DFT results

PBEsol run on δ′-niobium nitride finished: heat of formation = -1.4 eV/atom [observed: NbN (phase not stated): formation enthalpy = -236.4 kJ/mol, or -1.225 eV/atom (298.15 K)]
PET-OMat-S (machine-learned potential) run on chalcopyrite cadmium tin arsenide finished: heat of formation = -0.1 eV/atom [observed: formation enthalpy = -60.7 kJ/mol, or -0.157 eV/atom]
PET-MAD-S 1.6 (machine-learned potential) run on intermetallic Mo₃Al [Immm, orthorhombic] finished: heat of formation = -0.2 eV/atom
RPBE run on ordered LiTa₀.₅Nb₀.₅O₃ [R3, rhombohedral] (remark: doubtful: it includes the strain energy of another functional's geometry) finished: heat of formation = -2.5 eV/atom